{"formula": "interstitial C near the interface of SiO2 on 4H-SiC(1-100)", "case": "5.7 Å into the amorphous SiO2 from interface 1, bonded to 1 O + 1 Si at charge +2, bonded to 1 O + 2 Si at charge -2", "xc": "HISS", "remark": "one site in one model; a metastable level in HSE06; includes a wider rearrangement of the stack; the same calculation in HSE06 missed its lab check", "transition level above valence band of 4H-SiC (+2/+1) [eV]": 0.56, "transition level above valence band of 4H-SiC (+1/0) [eV]": 0.77}